HSEsol+SOC predicts that SrGeF6 [R-3, no. 148] (remark: without LO-TO splitting) has a highest zone-center phonon frequency of 666 cm⁻¹. GLLB-SC predicts that MgSnO3 [Pm-3m, no. 221] has a calculated smallest direct gap of 4.928 eV. MACE-MPA-0 (machine-learned potential) predicts that TaCu3 [Fm-3m, no. 225] has a bulk modulus of 192 GPa. HSE06 predicts that Cd2GeSiAs4 [I-4] (at 1.5 GPa) has a change in volume of -2.183 %. PBEsol+DMFT gives Zr4V2CN5 [P3m1] a largest lasting moment of a d shell in the paramagnet of 0.336 μB, a largest instantaneous moment of a d shell of 1.766 μB and a mass enhancement of the quasiparticles of 1.214. HSE06 predicts that WSiO4 [I41md] (on the lattice of RuWO4) (remark: doubtful) has a calculated smallest direct gap of 0.849 eV. PBEsol gives GaB2 [P6/mmm, no. 191] (lattice fixed to that of AlB2) a calculated band gap of 0.00 eV. HISS predicts that ordered CuAlSTe0.5Se0.5 [P1, no. 1] (remark: doubtful: it includes the strain energy of another functional's geometry) has an energy of mixing from CuAlSTe and CuAlSSe in the Cc structure of 8.929 meV/atom. LDA predicts that ordered Nb0.5Ta0.5Mo2 [Cmmm, no. 65] (remark: doubtful: it includes the strain energy of another functional's geometry) has a formation energy of -0.13 eV per atom. r²SCAN gives Al2BPAs2 [P3m1, no. 156] (under biaxial strain of -0.5% in the (0001) plane) a lattice constant a of 3.739 Å, a lattice constant c of 9.403 Å, a density of 3.582 g/cm³, a mean distance to the nearest neighbour of 2.248 Å, a shortest distance from Al to its first shell of neighbours of 2.363 Å and a longest distance from Al to its first shell of neighbours of 2.425 Å. PET-OMAD-S (machine-learned potential) predicts that HfRuAl2 [F-43m, no. 216] has a shear modulus (Hill average) of 29.66 GPa, a Young's modulus (Hill average) of 83.53 GPa, an elastic constant C11 of 158.1 GPa, an elastic constant C12 of 148.7 GPa, an elastic constant C44 of 77.72 GPa and a Poisson's ratio (Hill average) of 0.408. LDA gives LiCa2NS [P4/mmm, no. 123] a lowest optical phonon at the zone centre (negative if imaginary) of 88.26 cm⁻¹.